Computed values

## MgZnMo2N4 (P-3m1)
DFT-PBEsol results
atomic volume: 10 Å^3/atom

## Cu2 In1 La1 O4 (P-3m1), (0001) in-plane biaxial strain of +1.5%
AM05 results
atomic volume: 16 Å^3/atom

## Ag1 Ca2 Ga1 Se4 (I-42m)
PET-OMat-S+D3(BJ) (machine-learned potential) results
atomic volume: 29 Å^3/atom

## Ag2 Bi1 Br6 Na1 (R3)
TM results
electron effective mass: 1.02 m₀

## manganese aluminum (MnAl) (Pm-3m), (110) in-plane biaxial strain of -0.8%
MACE-MPA-0 (machine-learned potential) results
energy relative to the unstrained structure: 1.292 meV per atom
avg. in-plane stress (+ = tension): -2.016 GPa

## Ge3 Sn1 (R-3m), uniaxial strain ∥ [11-20]: +2%
SevenNet-l3i5 (machine-learned potential) results
energy relative to the unstrained structure: 1.635 meV per atom
tension-positive uniaxial stress: 0.997 GPa

## Bi1 O1 Sb1 Sr4 (I4mm)
DFT-PBEsol results
electron effective mass: 0.19 m₀

## Nb1 S4 Se1 (C2/c)
rVV10 results
density of states N(E) averaged over approximately E_F ± 0.4 eV: 0.351 states/eV per atom
highest phonon frequency at q = 0 for the cell used in the calculation: 385.9 cm-1